Calculated properties

Crystal, System, Theory, Remark, Result
zero-bias MIM junction of FE ZrO2(001) (Pca2_1) with Mo(110) on both sides, "8 cation planes thick, bcc Mo strained to fit the film, abrupt single-domain model, polarization counted from cubic fluorite, with 1/2 F added for each outermost cation at its top interface", TASK on r2SCAN+rVV10 geometries, "not checked against measurements; such voltages were far off in lab checks, mostly with the wrong sign", built-in bias from the top-minus-bottom electron barrier difference at zero electric displacement 0.08 V
a-MgAl2O4, "one Ar atom, at one cell's bottleneck, in a ring of 4 Al, 1 Mg and 5 O atoms, centred 1.29 Å from the nearest atom of the undisturbed glass, closest contact Ar to Al 2.23 Å, at the transition state", r2SCAN+rVV10, a learned potential made the glass; bonds of the glass change; a lower path may be missing, atoms-in-molecules (AIM) charge on argon -0.11 e; largest single-atom displacement of the glass network 1.80 Å; ΔE_strain of the amorphous host 2.69 eV; ΔE_strain remaining in the host after gas removal 0.66 eV